When aqueous-phase [Mn(C6H5O2)(H2O)4]+ (octahedral, sextet, ligand bound by 1 phenolic O and 1 phenolic OH, protonated at coordinated phenolic O; ligand, in any protonation state: catecholate) is calculated with B3LYP-D4/C-PCM with 12 explicit outer waters, the ⟨r(Mn–O_phenolic)⟩ is 2.123 angstrom, the mean bond length from Mn to the ligand's phenolic OH is 2.246 Å, the average Mn–OH₂ bond length is 2.248 angstrom, the number of H-bonds donated by the solute to the outer waters is 9 and the no. of H-bonds accepted from outer H₂O is 6.